rhombohedral BeLiP (space group R-3m, No. 166) | SCAN+rVV10 (remark: doubtful: the cell isn't fully relaxed) | orientationally averaged effective hole mass (harmonic average): 0.340 mₑ
trigonal Ga₂B₄As₃Sb₃ (space group P3m1, No. 156) | r²SCAN | orientationally averaged effective hole mass (harmonic average): 0.188 mₑ
Mg2S3O (space group P21) | GGA-PBEsol | orientationally averaged effective hole mass (harmonic average): 0.979 mₑ | isotropic shear modulus μ (Hill approximation): 32.12 GPa | polycrystalline Young's modulus (Hill): 83.81 GPa | highest zone-center phonon frequency of the computed cell: 622.1 1/cm | formation energy referenced to the Pa-3 phases of MgO₂ and MgS₂: 28.45 meV per atom | Poisson's ratio (Voigt–Reuss–Hill average): 0.305
rhombohedral ZrGaCN (space group R3m, No. 160) | r²SCAN+rVV10 (remark: doubtful) | orientationally averaged effective hole mass (harmonic average): 0.304 mₑ
MgCdO2 (space group R3m) | mBJ (remark: doubtful) | orientationally averaged effective hole mass (harmonic average): 1.359 mₑ
trigonal CrHfSi₂C₄ (space group P3m1, No. 156) | rMS-RPBEl (remark: doubtful: the gap is so narrow that the bands may be inverted) | orientationally averaged effective hole mass (harmonic average): 0.236 mₑ
Sr2LaSbO6 (space group C2/m) | MS2 | orientationally averaged effective hole mass (harmonic average): 1.570 mₑ
orthorhombic Ga₄PAsSb₂ (space group Pmm2, No. 25) | r²SCAN | orientationally averaged effective hole mass (harmonic average): 0.092 mₑ
monoclinic ZnCu₂SiSe₂Te₂ (space group C2, No. 5) | GGA-PBEsol | orientationally averaged effective hole mass (harmonic average): 0.319 mₑ
rhombohedral GaYSe₂ (space group R-3m, No. 166) | WC | orientationally averaged effective hole mass (harmonic average): 0.207 mₑ | isotropic shear modulus μ (Hill approximation): 29.16 GPa | polycrystalline Young's modulus (Hill): 72.00 GPa | c11: 84.01 GPa | c12: 21.46 GPa
monoclinic MgPbSrO₂ICl (space group Cm, No. 8) | mBJ | orientationally averaged effective hole mass (harmonic average): 1.314 mₑ
cubic YLiTl₂I₆ (space group Fm-3m, No. 225) | DFT-LDA (remark: doubtful) | orientationally averaged effective hole mass (harmonic average): 0.804 mₑ
tetragonal TiCdK₂O₄ (space group I-4, No. 82) | r²SCAN+D3(BJ)-ATM (remark: doubtful) | orientationally averaged effective hole mass (harmonic average): 6.332 mₑ
rhombohedral LiGeP (space group R3m, No. 160) | r²SCAN | orientationally averaged effective hole mass (harmonic average): 0.462 mₑ
tetragonal ordered MgS₀.₆Te₀.₄ (space group I-4m2, No. 119) | rVV10 | orientationally averaged effective hole mass (harmonic average): 0.698 mₑ
orthorhombic AgNaTe (space group Cmme, No. 67) | TASK | orientationally averaged effective hole mass (harmonic average): 0.883 mₑ